DFT results

At the MACE-MPA-0 (machine-learned potential) level, the (11-20) surface of NaYSSe (R3m) (6.0 Å film) shows a surface energy of 0.8 J/m2. According to HISS+SOC, the (11-20) face of Al2 Si2 Yb1 (P-3m1, no. 164) (4.1 Å thick layer) has a calculated smallest direct gap of 1.182 eV.